Relaxed structures from a DFT study of interstitial Zn at the Ga core of the perfect 60° dislocation in GaAs (F-43m)

They can include metastable forms and reference structures, such as a clean host or a free molecule. Learned potentials proposed many of the starting structures, and made any amorphous part.

The defect in the dipole's cell (As288Ga288Zn, charge +1, net moment 1 μB), relaxed in r2SCAN:
577
Lattice="18.9511 -19.7375 -0.8986 22.6495 19.7375 0.508 0 0 16.0337" pbc="T T T"
As 24.806 -0.402 -0.245
Zn 27.98 -4.399 0.039
As 22.973 -3.713 -0.005
Ga 18.322 -2.877 -0.007
Ga 25.245 -2.832 -0.02
Ga 23.162 -6.173 0.139
As 16.091 -3.756 0.083
As 20.649 -16.863 0.213
Ga 23.026 -16.036 0.209
As 23.183 -13.57 0.237
As 25.582 -10.3 0.23
Ga 20.924 -9.457 0.223
As 20.863 -6.995 0.161
As 27.953 -6.978 0.209
Ga 16.263 -6.195 0.222
As 30.367 -3.406 0.175
Ga 16.141 -16.024 0.272
As 16.282 -13.573 0.33
Ga 25.545 -12.794 0.253
Ga 18.585 -12.739 0.268
As 18.622 -10.284 0.267
Ga 27.944 -9.57 0.279
Ga 30.369 -6.035 0.279
Ga 14.069 -9.479 0.388
As 14.009 -7.058 0.391
Ga 11.641 -3.019 0.418
As 11.136 -0.644 0.386
As 11.785 -10.287 0.514
Ga 33.027 -2.692 0.546
Ga 9.474 -6.371 0.623
As 7.162 -7.051 0.728
As 9.469 -3.989 0.746
As 40.438 -0.435 0.669
Ga 35.96 0.477 0.702
As 33.562 -0.276 0.75
As 36.48 2.892 0.843
Ga 5.173 -2.86 0.878
Ga 32.142 3.976 1.012
Ga 34.447 7.046 0.964
As 5.712 -0.443 1.076
Ga 8.136 0.325 1.068
Ga 1.207 0.439 1.052
As 8.824 2.738 1.139
As 29.906 3.113 1.144
As 32.133 6.362 1.063
Ga 27.563 7.076 1.243
Ga 29.815 10.281 1.167
Ga 11.355 3.439 1.264
As 11.316 5.994 1.251
Ga 13.651 6.915 1.327
As 13.663 9.442 1.276
As 27.523 9.495 1.26
Ga 25.335 13.588 1.343
Ga 25.442 3.749 1.414
As 18.403 6.154 1.407
As 25.313 6.191 1.355
Ga 20.708 6.986 1.404
As 20.669 9.446 1.379
Ga 16.009 10.27 1.352
Ga 22.975 10.283 1.354
As 23.03 12.738 1.384
As 16.075 12.759 1.36
Ga 18.437 13.562 1.403
As 25.507 16.039 1.423
As 14.44 -0.546 1.539
As 16.247 2.836 1.459
As 23.205 2.871 1.5
Ga 18.547 3.689 1.488
As 18.639 16.025 1.468
Ga 21.013 16.867 1.472
As 21.35 -0.434 1.742
Ga 16.666 0.387 1.663
Ga 23.599 0.436 1.725
As 28.275 -0.339 1.773
As 19.504 -3.717 2.019
Ga 21.77 -2.872 1.977
As 26.587 -3.651 2.075
Ga 14.925 -2.93 2.069
Ga 30.288 0.908 2.059
Ga 19.545 -16.024 2.227
Ga 22.039 -12.742 2.244
As 22.086 -10.275 2.23
Ga 24.414 -9.47 2.232
As 17.416 -7.014 2.227
As 24.366 -6.99 2.16
Ga 19.69 -6.171 2.158
Ga 26.689 -6.18 2.232
Ga 28.989 -2.717 2.178
As 17.21 -16.879 2.264
As 19.711 -13.565 2.265
Ga 15.185 -12.726 2.349
As 29.129 -10.341 2.314
Ga 17.482 -9.46 2.277
As 31.498 -6.89 2.332
As 15.199 -10.293 2.377
Ga 12.868 -6.265 2.413
As 12.745 -3.853 2.401
Ga 10.64 -9.52 2.541
Ga 33.885 -6.119 2.464
As 10.613 -7.123 2.6
As 34.082 -3.639 2.551
Ga 36.504 -2.853 2.593
As 36.994 -0.421 2.696
Ga 39.373 0.426 2.686
Ga 6.075 -6.209 2.756
Ga 8.46 -3.098 2.792
Ga 32.591 0.74 2.791
As 6.159 -3.779 2.857
Ga 35.47 3.797 2.869
As 35.543 6.217 2.948
As 33.177 3.096 2.986
As 9.047 -0.731 3.095
As 2.278 -0.417 3.05
Ga 4.655 0.432 3.079
As 5.208 2.859 3.11
Ga 7.654 3.61 3.139
Ga 30.998 7.118 3.091
As 30.965 9.518 3.149
Ga 28.763 3.907 3.167
As 7.76 6.103 3.164
As 28.72 6.312 3.229
Ga 10.142 6.863 3.241
As 12.665 2.701 3.307
Ga 12.499 10.306 3.261
Ga 26.395 10.306 3.281
As 26.427 12.74 3.331
Ga 13.141 0.23 3.421
As 26.598 2.919 3.423
Ga 14.982 3.634 3.421
As 14.877 6.122 3.355
As 21.88 6.165 3.412
Ga 17.204 6.967 3.398
Ga 24.16 7.01 3.363
As 17.181 9.444 3.365
As 24.113 9.458 3.35
Ga 19.511 10.266 3.384
As 19.577 12.731 3.404
Ga 21.907 13.566 3.399
Ga 24.441 16.888 3.444
As 19.76 2.862 3.517
Ga 22.031 3.711 3.49
As 22.107 16.023 3.467
As 17.89 -0.444 3.715
Ga 20.146 0.417 3.707
Ga 27.044 0.508 3.731
As 24.817 -0.412 3.771
As 22.989 -3.713 4.009
Ga 18.323 -2.877 4.002
As 16.092 -3.755 4.091
Ga 25.269 -2.838 4.075
As 20.653 -16.86 4.223
Ga 23.031 -16.03 4.218
As 23.191 -13.562 4.247
As 25.605 -10.282 4.243
Ga 20.923 -9.456 4.233
As 20.865 -6.994 4.17
As 27.969 -6.932 4.232
Ga 16.263 -6.194 4.231
Ga 23.167 -6.177 4.154
As 30.368 -3.429 4.215
Ga 16.133 -16.032 4.281
As 16.279 -13.579 4.339
Ga 25.554 -12.777 4.263
Ga 18.582 -12.742 4.277
As 18.621 -10.286 4.276
Ga 27.95 -9.457 4.29
Ga 30.307 -5.986 4.293
Ga 14.069 -9.479 4.397
As 14.009 -7.058 4.4
Ga 11.64 -3.019 4.425
As 11.135 -0.644 4.394
As 11.785 -10.287 4.523
Ga 32.923 -2.723 4.525
Ga 9.474 -6.371 4.631
As 7.162 -7.051 4.736
As 40.442 -0.434 4.681
Ga 35.934 0.456 4.71
As 9.468 -3.989 4.754
As 33.519 -0.304 4.754
Ga 5.173 -2.86 4.888
As 36.469 2.876 4.852
Ga 32.142 3.976 5.022
Ga 34.447 7.047 4.973
As 5.712 -0.444 5.085
Ga 8.135 0.325 5.077
Ga 1.211 0.442 5.062
As 8.824 2.738 5.149
As 32.133 6.363 5.073
As 29.906 3.112 5.153
Ga 29.815 10.281 5.175
Ga 11.355 3.438 5.276
As 11.318 5.991 5.265
Ga 13.651 6.918 5.336
Ga 27.563 7.076 5.251
As 13.661 9.443 5.289
As 27.523 9.495 5.268
Ga 25.442 3.749 5.421
As 18.402 6.155 5.415
As 25.313 6.191 5.363
Ga 20.707 6.988 5.411
As 20.669 9.447 5.387
Ga 16.007 10.27 5.363
Ga 22.975 10.283 5.363
As 23.03 12.738 5.394
As 16.075 12.758 5.375
Ga 18.437 13.559 5.414
Ga 25.335 13.587 5.353
As 25.508 16.038 5.433
As 14.439 -0.545 5.547
As 16.247 2.836 5.467
As 23.205 2.87 5.508
Ga 18.547 3.69 5.496
As 18.652 16.022 5.489
Ga 21.021 16.867 5.487
As 21.354 -0.436 5.749
Ga 16.664 0.388 5.67
Ga 23.605 0.434 5.736
As 28.276 -0.349 5.783
As 19.504 -3.717 6.027
Ga 21.773 -2.876 5.988
As 26.608 -3.656 6.066
Ga 14.922 -2.93 6.075
Ga 28.953 -2.757 6.132
Ga 30.276 0.909 6.08
Ga 19.544 -16.023 6.234
As 22.091 -10.271 6.238
Ga 24.418 -9.458 6.235
As 17.415 -7.015 6.235
As 24.384 -6.979 6.168
Ga 19.69 -6.171 6.166
Ga 26.707 -6.139 6.199
As 17.207 -16.88 6.272
As 19.712 -13.565 6.273
Ga 22.041 -12.738 6.251
As 29.121 -10.324 6.308
Ga 17.481 -9.461 6.285
As 31.481 -6.884 6.323
Ga 15.184 -12.728 6.357
As 15.198 -10.294 6.385
Ga 12.867 -6.265 6.421
As 12.743 -3.853 6.408
Ga 10.639 -9.52 6.55
Ga 33.862 -6.119 6.47
As 34.034 -3.635 6.534
As 10.612 -7.123 6.608
Ga 36.472 -2.856 6.591
As 36.982 -0.427 6.703
Ga 39.366 0.424 6.692
Ga 6.075 -6.209 6.765
Ga 8.46 -3.098 6.801
Ga 32.579 0.736 6.801
As 6.16 -3.779 6.866
Ga 35.468 3.794 6.876
As 33.176 3.091 6.994
As 35.542 6.214 6.956
As 9.048 -0.731 7.104
As 2.28 -0.416 7.06
Ga 4.656 0.433 7.088
As 5.21 2.861 7.118
Ga 7.656 3.614 7.147
Ga 30.998 7.119 7.1
Ga 28.763 3.907 7.173
As 7.761 6.108 7.172
As 28.719 6.312 7.238
Ga 10.139 6.881 7.245
As 30.965 9.518 7.157
As 12.667 2.701 7.316
Ga 12.488 10.318 7.27
Ga 26.396 10.305 7.289
As 26.428 12.739 7.34
Ga 13.142 0.23 7.431
As 26.597 2.92 7.43
Ga 14.983 3.635 7.429
As 14.877 6.122 7.364
As 21.879 6.169 7.419
Ga 17.204 6.967 7.407
Ga 24.16 7.011 7.37
As 17.181 9.444 7.375
As 24.113 9.458 7.359
Ga 19.511 10.265 7.393
As 19.577 12.73 7.415
Ga 21.908 13.565 7.409
As 19.759 2.863 7.523
Ga 22.029 3.716 7.493
As 22.112 16.021 7.48
Ga 24.444 16.889 7.455
As 17.887 -0.443 7.72
Ga 20.143 0.418 7.71
Ga 27.035 0.507 7.728
As 24.814 -0.423 7.777
As 23.002 -3.706 8.014
Ga 18.315 -2.877 8.004
Ga 25.302 -2.859 8.012
As 16.086 -3.756 8.096
As 20.651 -16.86 8.23
Ga 23.03 -16.029 8.226
As 25.606 -10.278 8.247
Ga 20.924 -9.455 8.239
As 20.867 -6.993 8.176
As 27.957 -6.92 8.222
Ga 16.261 -6.195 8.238
Ga 23.169 -6.17 8.151
As 30.338 -3.429 8.204
Ga 16.13 -16.033 8.289
As 16.278 -13.58 8.347
As 23.191 -13.561 8.254
Ga 25.554 -12.772 8.269
Ga 18.582 -12.742 8.285
As 18.622 -10.286 8.284
Ga 27.95 -9.444 8.288
Ga 30.298 -5.985 8.29
Ga 14.068 -9.48 8.405
As 14.008 -7.059 8.408
Ga 11.641 -3.019 8.434
As 11.136 -0.644 8.401
As 11.784 -10.288 8.531
Ga 32.89 -2.729 8.524
Ga 9.474 -6.371 8.64
As 7.162 -7.051 8.745
As 40.436 -0.435 8.687
Ga 35.926 0.452 8.717
As 9.469 -3.989 8.763
As 33.511 -0.311 8.761
Ga 5.176 -2.859 8.896
As 36.467 2.873 8.859
Ga 32.141 3.974 9.029
Ga 34.446 7.045 8.981
As 5.714 -0.443 9.094
Ga 8.136 0.326 9.086
Ga 1.208 0.441 9.069
As 32.132 6.361 9.08
As 8.825 2.74 9.156
As 29.905 3.11 9.16
Ga 29.815 10.281 9.184
Ga 11.355 3.443 9.281
As 11.316 5.997 9.268
Ga 13.649 6.921 9.344
Ga 27.564 7.076 9.26
As 13.658 9.446 9.294
As 27.524 9.494 9.277
Ga 25.441 3.751 9.426
As 18.403 6.155 9.424
As 25.313 6.193 9.371
Ga 20.708 6.987 9.42
As 20.67 9.446 9.396
Ga 16.004 10.273 9.37
Ga 22.975 10.281 9.371
As 23.032 12.737 9.402
As 16.067 12.762 9.378
Ga 18.43 13.56 9.42
Ga 25.336 13.587 9.361
As 25.511 16.038 9.442
As 16.247 2.836 9.476
As 23.201 2.879 9.51
Ga 18.547 3.69 9.503
As 18.633 16.023 9.487
Ga 21.009 16.866 9.49
As 14.441 -0.546 9.555
Ga 16.665 0.388 9.678
Ga 23.595 0.447 9.723
As 21.348 -0.433 9.752
As 28.272 -0.35 9.783
As 19.494 -3.718 10.027
Ga 21.757 -2.874 9.972
As 26.591 -3.653 10.055
Ga 14.924 -2.93 10.084
Ga 28.936 -2.76 10.124
Ga 30.273 0.906 10.085
Ga 19.543 -16.024 10.242
As 22.09 -10.271 10.245
Ga 24.417 -9.459 10.237
As 17.413 -7.016 10.242
As 24.381 -6.98 10.17
Ga 19.687 -6.171 10.169
Ga 26.701 -6.134 10.19
As 17.207 -16.881 10.28
As 19.711 -13.565 10.281
Ga 22.04 -12.738 10.258
As 29.12 -10.322 10.309
Ga 17.48 -9.461 10.292
As 31.478 -6.884 10.323
Ga 15.183 -12.729 10.365
As 15.197 -10.295 10.393
Ga 12.868 -6.265 10.43
As 12.744 -3.853 10.417
Ga 33.859 -6.118 10.477
As 34.023 -3.633 10.535
Ga 10.639 -9.521 10.558
As 10.612 -7.124 10.617
Ga 36.465 -2.857 10.596
As 36.98 -0.428 10.71
Ga 39.364 0.424 10.699
Ga 6.076 -6.209 10.774
Ga 8.462 -3.098 10.81
Ga 32.576 0.735 10.807
As 6.161 -3.779 10.875
Ga 35.467 3.793 10.883
As 33.175 3.089 11.001
As 35.541 6.213 10.963
As 9.049 -0.731 11.111
As 2.279 -0.417 11.066
Ga 4.655 0.433 11.095
As 5.21 2.861 11.126
Ga 30.998 7.118 11.108
Ga 7.655 3.614 11.155
Ga 28.765 3.904 11.182
As 7.761 6.108 11.178
As 28.72 6.31 11.247
Ga 10.139 6.882 11.25
As 30.965 9.517 11.166
As 12.666 2.701 11.322
Ga 12.487 10.318 11.276
Ga 26.396 10.305 11.298
As 26.428 12.739 11.348
Ga 13.142 0.23 11.438
As 26.596 2.923 11.437
Ga 14.983 3.635 11.437
As 14.877 6.122 11.37
As 21.88 6.167 11.429
Ga 17.204 6.967 11.415
Ga 24.16 7.01 11.379
As 17.18 9.445 11.381
As 24.114 9.457 11.368
Ga 19.51 10.266 11.4
As 19.576 12.73 11.42
Ga 21.907 13.565 11.415
As 19.759 2.863 11.532
Ga 22.029 3.714 11.503
As 22.108 16.022 11.481
Ga 24.442 16.888 11.46
As 17.888 -0.444 11.73
Ga 20.142 0.418 11.716
Ga 27.029 0.509 11.72
As 24.795 -0.394 11.768
Ga 25.22 -2.824 11.93
As 22.958 -3.713 12.008
Ga 18.32 -2.877 12.013
Ga 23.16 -6.175 12.146
As 16.09 -3.756 12.106
As 20.652 -16.861 12.237
Ga 23.03 -16.031 12.233
Ga 20.921 -9.458 12.245
As 20.86 -6.996 12.183
As 27.964 -6.928 12.211
Ga 16.263 -6.195 12.247
As 30.344 -3.432 12.195
Ga 16.131 -16.033 12.297
As 23.19 -13.562 12.262
Ga 25.553 -12.777 12.276
Ga 18.581 -12.743 12.292
As 18.62 -10.288 12.292
As 25.604 -10.282 12.251
Ga 27.947 -9.455 12.29
Ga 30.301 -5.985 12.291
As 16.277 -13.58 12.354
Ga 14.068 -9.48 12.413
As 14.009 -7.059 12.416
Ga 11.642 -3.019 12.443
As 11.137 -0.644 12.411
As 11.785 -10.288 12.539
Ga 32.907 -2.724 12.538
Ga 9.474 -6.371 12.648
As 40.439 -0.435 12.692
Ga 35.932 0.454 12.726
As 7.162 -7.051 12.753
As 9.47 -3.989 12.772
As 33.515 -0.307 12.769
Ga 5.174 -2.86 12.904
As 36.467 2.875 12.867
Ga 32.141 3.973 13.037
Ga 34.446 7.045 12.989
As 5.712 -0.444 13.101
Ga 8.135 0.325 13.093
Ga 1.209 0.441 13.076
As 32.132 6.36 13.089
As 8.824 2.738 13.164
As 29.906 3.105 13.171
Ga 29.815 10.281 13.192
Ga 11.355 3.44 13.288
As 11.317 5.993 13.271
Ga 27.564 7.076 13.267
As 13.659 9.443 13.298
As 27.524 9.494 13.285
Ga 25.441 3.749 13.436
As 18.403 6.155 13.432
As 25.314 6.192 13.38
Ga 13.65 6.918 13.351
Ga 20.708 6.986 13.429
As 20.669 9.446 13.404
Ga 16.005 10.272 13.376
Ga 22.975 10.282 13.379
As 23.031 12.737 13.41
As 16.07 12.762 13.382
Ga 18.433 13.56 13.427
Ga 25.335 13.587 13.369
As 25.508 16.038 13.449
As 16.248 2.836 13.484
As 23.203 2.876 13.523
Ga 18.547 3.69 13.512
As 18.638 16.023 13.488
Ga 21.012 16.866 13.495
As 14.44 -0.546 13.564
Ga 16.666 0.387 13.688
Ga 23.593 0.443 13.739
As 21.347 -0.433 13.764
As 28.262 -0.329 13.793
As 19.498 -3.718 14.041
As 26.54 -3.647 14.012
Ga 21.761 -2.871 13.99
Ga 14.926 -2.93 14.094
Ga 28.928 -2.721 14.067
Ga 30.284 0.904 14.104
Ga 19.544 -16.024 14.249
Ga 24.413 -9.472 14.241
As 24.354 -6.99 14.179
Ga 19.689 -6.171 14.18
Ga 26.671 -6.182 14.153
As 17.209 -16.88 14.288
As 19.71 -13.566 14.289
Ga 22.038 -12.742 14.266
As 22.085 -10.275 14.253
As 29.126 -10.336 14.306
Ga 17.481 -9.461 14.301
As 17.415 -7.015 14.251
As 31.493 -6.89 14.314
Ga 15.184 -12.727 14.373
As 15.198 -10.294 14.402
Ga 12.868 -6.265 14.439
As 12.746 -3.853 14.426
Ga 33.877 -6.116 14.485
As 34.048 -3.633 14.542
Ga 10.64 -9.52 14.566
As 10.613 -7.123 14.625
Ga 36.484 -2.853 14.601
As 36.99 -0.423 14.717
Ga 39.371 0.425 14.705
Ga 6.075 -6.209 14.782
Ga 8.461 -3.098 14.818
Ga 32.592 0.733 14.821
As 6.16 -3.779 14.883
Ga 35.469 3.795 14.891
As 33.176 3.092 15.01
As 35.542 6.215 14.972
As 9.049 -0.731 15.119
As 2.277 -0.417 15.075
Ga 4.654 0.432 15.104
As 5.208 2.859 15.134
Ga 30.999 7.118 15.116
Ga 7.654 3.61 15.163
Ga 28.765 3.907 15.19
As 7.759 6.104 15.186
As 30.965 9.518 15.174
As 12.665 2.701 15.331
As 28.72 6.312 15.254
Ga 10.14 6.867 15.256
Ga 12.496 10.308 15.285
Ga 26.395 10.305 15.306
Ga 13.141 0.23 15.447
As 26.597 2.924 15.448
Ga 14.983 3.634 15.446
As 14.877 6.122 15.379
As 21.88 6.166 15.438
Ga 17.205 6.967 15.423
Ga 24.16 7.01 15.388
As 17.181 9.445 15.389
As 24.113 9.457 15.376
Ga 19.511 10.266 15.409
As 19.577 12.731 15.428
As 26.427 12.74 15.356
Ga 21.907 13.566 15.423
As 19.759 2.863 15.542
Ga 22.031 3.712 15.515
As 22.106 16.023 15.49
Ga 24.441 16.888 15.468
As 17.889 -0.444 15.74
Ga 20.144 0.418 15.729
Ga 27.032 0.511 15.749
